Computed values

Compound & Symmetry & System & Theory & Result \\
\hline
PbS$_3$ & P2$_1$/m, #11 & $\mathrm{Na_{i}}$ & the study of a defect (r²SCAN+rVV10, against HSE06's band edges, with one trapped carrier's self-interaction removed) & defect formation energy E$_f$ (E$_F$ at midgap, most favorable chemical potentials) 0.71 eV; ΔE$_f$ of the interstitial (E$_F$ at mid-gap, μ of the pure element) -1.44 eV \\
Cu$_2$CdSnSeS$_3$ & Cm, #8 & $\mathrm{H_{i}}$ & the study of a defect (r²SCAN, against HSE06's band edges) & defect formation energy E$_f$ (E$_F$ at midgap, most favorable chemical potentials) 1.34 eV \\
MgTiN$_2$ & R$\bar{3}$m, #166 & $\mathrm{Sb_{Ti}}$ & the study of a defect (r²SCAN, against HSE06's band edges) & defect formation energy E$_f$ (E$_F$ at midgap, most favorable chemical potentials) 1.97 eV \\
Cu$_2$GeO$_3$ & Cc, #9 & $\mathrm{Ir_{Ge}}$ & the study of a defect (r²SCAN, against HSE06's band edges) & defect formation energy E$_f$ (E$_F$ at midgap, most favorable chemical potentials) 1.03 eV \\
wurtzite indium antimonide & - & $\mathrm{Mg_{i}}$ & the study of a defect (r²SCAN+rVV10, against HSE06's band edges) & defect formation energy E$_f$ (E$_F$ at midgap, most favorable chemical potentials) 1.12 eV; ΔE$_f$ of the interstitial (E$_F$ at mid-gap, μ of the pure element) 0.55 eV \\
AgCuHgSiSe4 & I-4 & Bi on Si's site & the study of a defect (r²SCAN, against HSE06's band edges) & defect formation energy E$_f$ (E$_F$ at midgap, most favorable chemical potentials) 1.28 eV \\
Mg2CdZn2Te5 & I-4m2 & Cu on Mg's site & the study of a defect (r²SCAN+rVV10, against HSE06's band edges, with one trapped carrier's self-interaction removed) & defect formation energy E$_f$ (E$_F$ at midgap, most favorable chemical potentials) 0.17 eV; mid-gap defect formation energy minimised over sites and allowed chemical potentials 0.17 eV \\
ZnAlAsSe & R3m, #160 & $\mathrm{Sb_{Se}}$ & the study of a defect (r²SCAN, against HSE06's band edges) & defect formation energy E$_f$ (E$_F$ at midgap, most favorable chemical potentials) 0.68 eV \\
ordered Cd$_{0.2}$Zn$_{0.8}$Se$_{0.8}$S$_{0.2}$ & Imm2, #44 & $\mathrm{As_{Se}}$ & the study of a defect (r²SCAN, against HSE06's band edges, with one trapped carrier's self-interaction removed) & defect formation energy E$_f$ (E$_F$ at midgap, most favorable chemical potentials) 0.70 eV \\
ordered Mg$_{0.75}$Hg$_{0.25}$S & P$\bar{4}$3m, #215 & $\mathrm{Be_{i}}$ & the study of a defect (r²SCAN, against HSE06's band edges, with one trapped carrier's self-interaction removed) & defect formation energy E$_f$ (E$_F$ at midgap, most favorable chemical potentials) 1.04 eV; ΔE$_f$ of the interstitial (E$_F$ at mid-gap, μ of the pure element) -0.92 eV \\
ZnGaAsS & R3m, #160 & $\mathrm{Co_{Ga}}$ & the study of a defect (r²SCAN, against HSE06's band edges) & defect formation energy E$_f$ (E$_F$ at midgap, most favorable chemical potentials) 0.77 eV \\
Ba3Te2O9 & P63/mmc & K on Ba's site & the study of a defect (r²SCAN, against HSE06's band edges, with one trapped carrier's self-interaction removed) & defect formation energy E$_f$ (E$_F$ at midgap, most favorable chemical potentials) 0.43 eV; mid-gap defect formation energy minimised over sites and allowed chemical potentials 0.43 eV \\
La$_3$Sc$_5$O$_{12}$ & Ia$\bar{3}$d, #230 & $\mathrm{Ag_{Sc}}$ & the study of a defect (r²SCAN, against HSE06's band edges) & defect formation energy E$_f$ (E$_F$ at midgap, most favorable chemical potentials) 0.97 eV \\
tin disulfide & Fd$\bar{3}$m, #227 & $\mathrm{Zn_{i}}$ & the study of a defect (r²SCAN, against HSE06's band edges) & defect formation energy E$_f$ (E$_F$ at midgap, most favorable chemical potentials) -0.66 eV; ΔE$_f$ of the interstitial (E$_F$ at mid-gap, μ of the pure element) -2.15 eV \\
SnWO4 & Pnna & interstitial P & the study of a defect (r²SCAN, against HSE06's band edges) & defect formation energy E$_f$ (E$_F$ at midgap, most favorable chemical potentials) 1.38 eV; ΔE$_f$ of the interstitial (E$_F$ at mid-gap, μ of the pure element) -0.36 eV \\
GaNb$_3$O$_9$ & Pmc2$_1$, #26 & $\mathrm{Zn_{i}}$ & the study of a defect (r²SCAN, against HSE06's band edges, with one trapped carrier's self-interaction removed) & defect formation energy E$_f$ (E$_F$ at midgap, most favorable chemical potentials) -2.48 eV; ΔE$_f$ of the interstitial (E$_F$ at mid-gap, μ of the pure element) -2.91 eV \\
stannite Cu$_2$HgSnSe$_4$ & - & $\mathrm{H_{i}}$ & the study of a defect (r²SCAN, against HSE06's band edges) & defect formation energy E$_f$ (E$_F$ at midgap, most favorable chemical potentials) 1.21 eV \\
SiO2 & Pm-3m & Ga on Si's site & the study of a defect (r²SCAN, against HSE06's band edges, with one trapped carrier's self-interaction removed) & defect formation energy E$_f$ (E$_F$ at midgap, most favorable chemical potentials) 1.35 eV; mid-gap defect formation energy minimised over sites and allowed chemical potentials 1.35 eV \\
ordered Mg$_{0.5}$Zn$_{0.5}$Se$_{0.5}$S$_{0.5}$ & P3m1, #156 & $\mathrm{Sb_{S}}$ & the study of a defect (r²SCAN, against HSE06's band edges) & defect formation energy E$_f$ (E$_F$ at midgap, most favorable chemical potentials) 2.17 eV \\
potassium bismuth tungstate & C2/c, #15 & $\mathrm{N_{O}}$ & the study of a defect (r²SCAN, against HSE06's band edges) & defect formation energy E$_f$ (E$_F$ at midgap, most favorable chemical potentials) 2.44 eV \\
LaBiO$_3$ & R3c, #161 & $\mathrm{Zn_{i}}$ & the study of a defect (r²SCAN, against HSE06's band edges) & defect formation energy E$_f$ (E$_F$ at midgap, most favorable chemical potentials) 2.47 eV; ΔE$_f$ of the interstitial (E$_F$ at mid-gap, μ of the pure element) 1.52 eV \\
La$_4$Ti$_3$O$_{12}$ & R$\bar{3}$, #148 & $\mathrm{Se_{i}}$ & the study of a defect (r²SCAN, against HSE06's band edges) & defect formation energy E$_f$ (E$_F$ at midgap, most favorable chemical potentials) 3.86 eV; ΔE$_f$ of the interstitial (E$_F$ at mid-gap, μ of the pure element) 3.86 eV \\
ordered Sn$_{0.5}$Ge$_{0.5}$Te & Pm, #6 & $\mathrm{Bi_{Te}}$ & the study of a defect (r²SCAN+rVV10, against HSE06's band edges) & defect formation energy E$_f$ (E$_F$ at midgap, most favorable chemical potentials) 1.01 eV; mid-gap defect formation energy minimised over sites and allowed chemical potentials 1.01 eV \\
ZnGaPS & R3m, #160 & $\mathrm{Si_{P}}$ & the study of a defect (r²SCAN, against HSE06's band edges, with one trapped carrier's self-interaction removed) & defect formation energy E$_f$ (E$_F$ at midgap, most favorable chemical potentials) 0.65 eV \\